Simulation summary

- amorphous Ga-Zn mixed oxide with a molar Ga-to-Zn ratio of 2:1, Ga atom (bonded to 4 O; 3.14 Å from the defect) at interstitial H (charge -1; as a hydroxyl; nearest metals Zn at 2.3 Å, Ga at 2.5 Å, Ga at 3.1 Å, Zn at 3.4 Å and Ga at 3.4 Å): DFT (r2SCAN) (remark: not checked against measurements; a learned potential made the glass; metals trap two of the electrons; without the cell's charged background, about 0.2 eV higher per unit of positive charge; with the core hole its sign may differ) Ga 1s BE shift (initial state only) vs. mean Ga BE of the defect-free film -0.24 eV, initial-state contribution to the Ga 1s binding energy shift, referenced to the same atom with no defect present -0.18 eV
- bare W(110), F atom (bonded to 2 W of the surface; one of 2 alike) of reacted hexafluorobutadiene (split into 3 × F (on W) and C4F3 (on W)), coverage 0.88 per nm²: RPBE ΔSCF on r2SCAN+rVV10 geometries (remark: not checked against measurements; other products may be lower) core-level F 1s binding-energy shift (relative to F bonded to C in gaseous C4F6, a weighted mean over 6 such atoms, after adding the adsorbate-free surface's work function) -5.18 eV
- atomic Cl adsorbed on Co/Si-terminated CoSi(100) precovered with 5.1 I per nm², 1.17 nm² cell: rev-vdW-DF2 (remark: the layer rearranges into a higher form than its reference, and a lower one may exist; the search may have missed a lower arrangement of the layer) q_ads (Bader) -0.73 e, ΔWF on adsorption 0.11 eV, highest unscaled harmonic adsorbate frequency ω_max 293 cm^-1
- hydroxylated monoclinic HfO2(-111) with 2.3 terminal OH and 2.3 bridging OH per nm², after 4.6 exchanges per nm² of OH for F, one impact of a neutral 25 eV Ar atom, normal incidence, aimed 0.1 Å from the highest Hf atom, on a line passing 1.88 Å from an F 0.6 Å above the top and 0.10 Å from an Hf 0.4 Å below the top, slab at 0 K, at the moment of greatest force on the projectile: r2SCAN molecular dynamics (remark: the total energy wasn't well conserved; one trajectory, not a mean) instantaneous projectile kinetic energy 1.19 eV
- slab model of the tetragonal ZrO2 (101) surface (P42/nmc, free-standing, 6 cation layers), 3.6 × 3.6 × 5.2 Å cell setting, bare surfaces, 2 Zr replaced by Dy in the 2nd cation layer and 1 O removed from the slab per 45 Å² cell: LDA on r2SCAN+rVV10 geometries (remark: not checked against measurements) ΔE_sol per Dy, C-type Dy2O3 → m-ZrO2 -0.623 eV per Dy, doping-induced shift of the dopant-side vacuum level relative to the far-side vacuum level -0.94 eV
- elementary step H2* → 2 H* on the Al-terminated (110) surface of Al3Ti bearing 8.6 preadsorbed I per nm², supercell area of 1.4 nm²: harmonic transition-state theory on r2SCAN+rVV10//rev-vdW-DF2 (remark: the same calculation in rev-vdW-DF2 missed its lab check on clean surfaces' barriers; the surface itself rearranges; the layer rearranges into a lower form than its reference; an adsorbed state may be short-lived; the layer has a lower arrangement that the search missed; counts from the reactant's rearranged layer; the top may be too high, as its layer is in a higher form than the reactant's; the search may have missed a lower arrangement of the layer; may include a further rebuilding of the surface; a lower path may have been missed; DFT didn't follow the whole path) lg(k_rev/s⁻¹) at 300 °C, site-normalised, unit coverages -3.1
- HfSiO4 (space group I41/amd), cobalt substituting for hafnium (CoHf), charge -3, spin 1, about C2v symmetry, nucleus: O with 1 Si at 1.60 Å, 1 Hf at 2.00 Å and 1 Co at 2.25 Å, 2.25 Å from the atom with the most spin, mean of 2 alike: hybrid DFT (HSE06) PAW-sphere p spin population of the atom 0.009 electrons
- tungsten silicide (WSi2) (space group I4/mmm), interstitial carbon diffusion: DFT (r2SCAN) (remark: not checked against measurements) migration energy for three-dimensional diffusion excluding zero-point energy 0.95 eV, migration energy for three-dimensional diffusion including zero-point energy 0.89 eV
- reaction NiCp2* + H* → Ni(Cp)* + CpH* on Ni/Si-terminated NiSi(010) (axes b < a < c): harmonic transition-state theory on optB88-vdW//rev-vdW-DF2 (remark: the same calculation in rev-vdW-DF2 missed its lab check on barriers; the path may rise further; a much lower path may exist; only an estimate, as no saddle converged) log10 of the forward rate constant in site⁻¹ s⁻¹ at 200 °C and unit coverages -3.9, log10 of the forward rate constant in site⁻¹ s⁻¹ at 300 °C and unit coverages -0.9, log10 of the forward rate constant in site⁻¹ s⁻¹ at 400 °C and unit coverages 1.1, lg(k_rev/s⁻¹) at 300 °C, site-normalised, unit coverages -20.0
- P substituting for Cu at the Σ5 (310)[001] symmetric tilt grain boundary in θ-CuAl2, 2.2 solute atoms/nm²: r2SCAN + Landauer transport (remark: this method missed its lab check on pure metals' clean boundaries; may include another fault beside the boundary; may not be converged) solute-induced increase in specific grain boundary resistance 0.224 fΩ m², ASR (area-specific resistance) 0.727 fΩ m², ⟨R⟩, average electron reflection probability 40.2 %, conductance per area from the Landauer formula 0.5528 ×10¹⁵ S/m²
- Si2N2O (space group Cmc21), Mn on Si's site, net spin 4 μB at charge -1 and 5 μB at charge -2: DFT (r2SCAN) (remark: such values missed their lab check) E_rel (q = -1, from the q = -2 geometry) 0.97 eV, electron–phonon coupling strength (Huang–Rhys factor) in charge state -1, from the geometry of charge state -2 21, effective phonon energy ħΩ in charge state -1, along the -1/-2 configuration coordinate 39 meV, E_rel (q = -2, from the q = -1 geometry) 0.96 eV, electron–phonon coupling strength (Huang–Rhys factor) in charge state -2, from the geometry of charge state -1 21, effective phonon energy ħΩ in charge state -2, along the -1/-2 configuration coordinate 37 meV
- *RuHCl(CO)3 → *RuCl(CO)3 + *H on the Al/Ru-terminated RuAl(110) facet: rev-vdW-DF2 Ru–H distance in the transition state, breaking bond 2.15 Å, abs(ν_imag) at the TS, rigid slab 431 cm^-1, Q_ads^TS (Bader, net) -2.05 e, ZPE correction to the forward barrier -0.06 eV